Simulation summary

Zr2TiGa3 in P4/mmm was studied in HSE12s, where its density of states within about 0.2 eV of the Fermi energy equals 0.675 states/eV per atom.
hexagonal NbAuIn in P6_3/mmc, #194 was studied in DFT-HSE06, where its density of states within about 0.2 eV of the Fermi energy equals 0.623 states/eV per atom, its VRH shear modulus G equals 54.71 GPa, its Young's modulus (Voigt–Reuss–Hill average) equals 146.7 GPa, its elastic modulus C11 equals 233.8 GPa, its elastic modulus C12 equals 158.7 GPa and its elastic modulus C13 equals 84.60 GPa.
tetragonal Ta6TiRu in I4/mmm, #139 was studied in DFT-PBEsol, where its density of states within about 0.2 eV of the Fermi energy equals 1.023 states/eV per atom.
Within DFT-PBEsol, FeCo2Pt4Ni in P2/m is found to have a density of states within about 0.2 eV of the Fermi energy of 1.146 states/eV per atom, an electron spin polarization in an energy window around E_F of -56.74 % and a largest on-site spin moment of 2.865 μ_B.
Within HSEsol, orthorhombic Ag2Al in Pmmn, #59 (-1.5% biaxial strain in the (001) plane) is found to have a density of states within about 0.2 eV of the Fermi energy of 0.291 states/eV per atom.
Within DFT-PBEsol, CdHfPd2 in Fm-3m is found to have a density of states within about 0.2 eV of the Fermi energy of 0.553 states/eV per atom, an average Fermi velocity of 5.753 10⁵ m/s, a VRH shear modulus G of 40.08 GPa, a Young's modulus (Voigt–Reuss–Hill average) of 111.1 GPa, an elastic modulus C11 of 182.4 GPa and an elastic modulus C12 of 151.8 GPa.
Within LDA (VWN), tetragonal Co2Pt4AuCu in P4mm, #99 is found to have a density of states within about 0.2 eV of the Fermi energy of 0.919 states/eV per atom, an electron spin polarization in an energy window around E_F of -45.23 % and a largest on-site spin moment of 1.892 μ_B.
RbGeTe2 in I4/mcm was studied in DFT-r2SCAN, where its density of states within about 0.2 eV of the Fermi energy equals 0.290 states/eV per atom.
Within DFT-r2SCAN, hexagonal Ta2GaSi in P6_3/mmc, #194 is found to have a density of states within about 0.2 eV of the Fermi energy of 0.529 states/eV per atom.
GaB4As3P2 in R3m was studied in vdW-DF2, where its density of states within about 0.2 eV of the Fermi energy equals 0.090 states/eV per atom.
trigonal Cu3Ni2 in P-3m1, #164 was studied in mBEEF, where its density of states within about 0.2 eV of the Fermi energy equals 0.986 states/eV per atom.
Within DFT-r2SCAN, tetragonal ordered CdSnSe0.5S1.5 in I4/mmm, #139 is found to have a density of states within about 0.2 eV of the Fermi energy of 0.157 states/eV per atom.